tetragonal Rb3MnF7 [P4/mbm, no. 127]; r²SCAN+U; bulk modulus divided by modulus of rigidity 2.21; longitudinal wave velocity 3.53 km/s; v_t 1.87 km/s; v_m 2.09 km/s; characteristic Debye temperature Θ 242 K; glass limit of κ_lat 0.61 W m⁻¹ K⁻¹
monoclinic Cu5Te2Se2 [C2/m, no. 12]; r2SCAN meta-GGA; fraction of daylight transmitted by a 10-nm-thick film 74 %; spectral extent of optical hyperbolicity 0.09 eV; absorptive part ε_2 of the interband dielectric function averaged from 800 to 2500 nm 22
tetragonal Rh6IrCu [P4/mmm, no. 123]; r2SCAN meta-GGA; mean net atomic charge of Rh from Bader analysis -0.02 e; mean net atomic charge of Ir from Bader analysis -0.10 e; mean net atomic charge of Cu from Bader analysis 0.23 e
monoclinic Ti2Ta3Nb2 [C2/m, no. 12]; r2SCAN meta-GGA; N(E_F) with SOC 1.42 per eV per atom; cohesive energy including spin-orbit coupling 6.33 eV/atom